Calculations on intermetallic HfNb₅ [Cmmm] (at 7.5 GPa) with HSE06 hybrid DFT yield a volume of 18 Å³ per atom.
With PET-OMat-S (machine-learned potential), we obtain for intermetallic RuIrCu [P4/nmm] an elastic constant C44 of 137.2 GPa, a Poisson's ratio (Hill average) of 0.270, a longitudinal speed of sound in a polycrystal of 5.205 km/s, a transverse speed of sound in a polycrystal of 2.922 km/s and an elastic Debye temperature of 406.4 K.
With HSE12s, we obtain for the barium gold hydride BaAuH₃ [R3m] a calculated smallest direct gap of 3.506 eV and a hole mass (harmonic mean over directions) of 1.079 m_e.
With r2SCAN+SOC, we obtain for intermetallic WGa₂ [R3̄m] a calculated band gap of 0.0 eV.